Calculated properties

At the r2SCAN+D3(BJ) level, Sn9Se16Cl2 (C2/m) (short dopant–dopant distance) shows a shortest Cl–Cl distance of 3.779 angstrom.
At the GGA-PBE level, Se8Cl (P1) (short dopant–dopant distance) shows a shortest Cl–Cl distance of 3.586 angstrom.
At the r2SCAN+D3(BJ) level, Hf4S5ClSe2 (Cm) (short dopant–dopant distance) shows a shortest Cl–Cl distance of 3.588 angstrom.
At the GGA-PBE level, Mg4Zn2O5Cl (Cm) (short dopant–dopant distance) (remark: doubtful: the cells may differ in a second way, such as a distortion that only some of them made, so their differences needn't come from the stated change) shows a shortest Cl–Cl distance of 3.337 angstrom.